Calculated properties

Q: What does PBEsol give for Hf6NiGa2 [P-62m]?
A: The ΔHf is -0.42 eV atom⁻¹.

Task: estimate the r2SCAN result for Zr3SiN [Cmcm].
Answer: ΔHf -1.31 eV atom⁻¹

Q: What does PBEsol give for In8AsP3Sb4 [C2]?
A: The ΔHf is -0.12 eV atom⁻¹.

Q: What does HSE06 give for CaAg2Se2 [P-3m1] (remark: doubtful: it includes the strain energy of another functional's geometry)?
A: The ΔHf is -1.00 eV atom⁻¹.

Q: What does HSE06 give for Mg2InBi5 [I4/mmm]?
A: The ΔHf is 0.03 eV atom⁻¹.

Q: What does OFR2 give for Cu3Bi [P63/mmc] (remark: doubtful: it includes the strain energy of another functional's geometry)?
A: The ΔHf is 0.18 eV atom⁻¹.

Q: What does RPA@r2SCAN give for YSeCl [Pmmn]?
A: The ΔHf is -2.35 eV atom⁻¹.

Q: What does vdW-DF-cx give for Mn5Tl2Al [I4/mmm] (remark: not the ground state; doubtful: it includes the strain energy of another functional's geometry)?
A: The ΔHf is 0.41 eV atom⁻¹.

Q: What does PBEsol give for CuBaOH [P4/nmm]?
A: The ΔHf is -1.19 eV atom⁻¹.

Q: What does PBEsol give for MnB4 [Immm]?
A: The ΔHf is -0.32 eV atom⁻¹.

Task: estimate the PBEsol result for CrPd4Au3 [I4/mmm] (ferromagnetically ordered).
Answer: ΔHf -0.07 eV atom⁻¹

Q: What does MACE-MPA-0 (machine-learned potential) give for TaWAs2 [Imm2]?
A: The ΔHf is -0.18 eV atom⁻¹.